Calculated properties

At the LAK on r2SCAN geometries level, an O atom (bonded to 4 In; 3.35 Å from the defect) at an O vacancy holding two H (charge 0; as two H on metals; the missing O was bonded to 3 In; nearest metals In at 2.0 Å, In at 2.1 Å, In at 2.3 Å, In at 2.8 Å and In at 3.3 Å) in amorphous In-Zn oxide (In:Zn = 5:1) (remark: such values missed their lab check; a learned potential made the glass; the sign means little, as η is near 1) shows a ¹⁷O quadrupole coupling constant (C_Q) of -2.86 MHz.

At the r2SCAN-D4//ωB97X-D3(BJ) level, the gas-phase ligand exchange CuI + Zn(C2H5)2 → Cu(C2H5) + Zn(C2H5)I (remark: not checked against measurements) shows a molar reaction enthalpy Δ$_{r}$H at T = 298 K of -13.1 kJ mol⁻¹.

According to DFT-PBEsol, the hcp Ru(0001) / 6 atomic planes of O-terminated rutile RuO2(100) / hcp Ru(0001) junction (bottom → top, 12:5:12 surface cells, ε$_{max}$ = 3%, close-packed rows ∥) (remark: the same calculation in r2SCAN missed its lab check; an idealized interface; a layer is distorted or partly rebuilt) has a W$_{ad}$ between the RuO$_{2}$ and the upper Ru of 2.52 J/m2.

At the r2SCAN+rVV10 level, wurtzite GaN doped with 8.33% Lu on the cation sites ((0001) growth plane, -3% biaxial strain, disorder represented by a single quasi-random Ga$_{44}$Lu$_{4}$N$_{48}$ supercell) (remark: not checked against measurements) shows a lattice parameter a of 3.125 Å and a lattice constant c of 5.304 Å.

At the ωB97X-D3(BJ) level, gaseous AgMe⁻ (doublet, anion of: methylsilver) shows a q$_{Hirshfeld}$(Ag) of -0.53 e, a total Hirshfeld charge of the methyl group of -0.47 e, a Hirshfeld atomic spin population of silver of 0.86 and a CH3 spin population (Hirshfeld) of 0.14.

According to r2SCAN-D4//ωB97X-D3(BJ), an intermediate of the gas-phase ligand exchange CoCp2 + AlCl3 → CoCpCl + AlCpCl2 (doublet, with both the old and the new bonds) (remark: not checked against measurements) has a H$_{rel}$ (298 K, separated reactants as zero) of -45.4 kJ mol⁻¹.

According to B2GP-PLYP-D3(BJ)//ωB97X-D3(BJ), gaseous Mo(OMe) (name: methoxomolybdenum) (remark: not checked against measurements) has an IP_vert of 7.26 eV, a first adiabatic ionization energy of 7.03 eV, an EA (vertical) of 0.56 eV, an adiabatic electron affinity (EA_a) of 0.62 eV and a vertical detachment energy (VDE) of the anion of 0.64 eV.

According to r2SCAN with half a core hole, an O atom (neighbours Ga at 1.82 Å (which has 4 O), Zn at 1.93 Å (4 O), In at 2.18 Å (6 O), Zn at 2.37 Å (5 O)) in amorphous In-Ga-Zn-O (In:Ga:Zn = 1:2:1) (melt-quench model no. 3, without defects, 1 eV smearing, energy calibration from the experimental ZnO peak position) (remark: not checked against measurements; a learned potential made the glass) has a maximum cross-section σ$_{max}$ of the 1st of 3 O K-edge absorption peaks of 0.84 Mb, a maximum cross-section σ$_{max}$ of O K-edge absorption peak 2 of 3 of 1.12 Mb and an O K-edge XANES peak cross-section (peak 3 of 3) of 0.44 Mb.